According to LDA, Cd3STe2 (100) in Imm2, no. 44 (11.1 Å film) has a valence band maximum below the vacuum level of 5.65 eV. According to N12, CdSnHg2Se4 (010) in Pmn2_1, no. 31 (15.0 Å film) has a valence band maximum below the vacuum level of 4.40 eV. At the r2SCAN level, Ge4S2SeTe (11-20) in R3m, no. 160 (3.9 Å film) shows a valence band maximum below the vacuum level of 5.13 eV. According to r2SCAN+D3(BJ), a neutral Ti vacancy in a sheet of ZrTi2Se6 (27-atom cell) (remark: doubtful) has a valence band maximum below the vacuum level of 6.03 eV. According to HSE06, the (11-20) surface of Cd4ZnO5 in R3m (3.5 Å film) has a valence band maximum below the vacuum level of 6.02 eV. At the PBEsol level, BaCu2Se2 (11-20) in P-3m1, no. 164 (8.3 Å film) shows a valence band maximum below the vacuum level of 3.45 eV. According to HISS, a free-standing 2D crystal of SiP in R-3m, no. 166 (2 layers) has a valence band maximum below the vacuum level of 6.13 eV. At the PBEsol level, a free-standing 2D crystal of Re2SSeTe2 (remark: doubtful: the cell isn't fully relaxed) shows a valence band maximum below the vacuum level of 4.93 eV. According to LDA+SOC, a sheet of Hf3S3Se2Te in R3 (2 layers) has a valence band maximum below the vacuum level of 5.36 eV. At the r2SCAN level, Ca6S5 (010) in C2/m, no. 12 (6.0 Å film) shows a valence band maximum below the vacuum level of 3.47 eV. According to HSE06@PBE, KSbF6 (001) in Fm-3m, no. 225 (13.6 Å film) has a valence band maximum below the vacuum level of 11.46 eV. At the LDA level, Pb2SeTe (110) in P2/m, no. 10 (11.5 Å film) shows a valence band maximum below the vacuum level of 4.92 eV. At the LDA level, a sheet of Sb2S3 shows a valence band maximum below the vacuum level of 5.58 eV. According to r2SCAN, GaAlSb2 (100) in Pmn2_1, no. 31 (8.7 Å film) has a valence band maximum below the vacuum level of 5.16 eV. At the HISS level, TlNiGaF6 (11-20) in P312, no. 149 (5.2 Å film) shows a valence band maximum below the vacuum level of 8.18 eV. At the r2SCAN level, Mg2Cd3S5 (010) in Imm2, no. 44 (10.2 Å film) shows a valence band maximum below the vacuum level of 6.11 eV.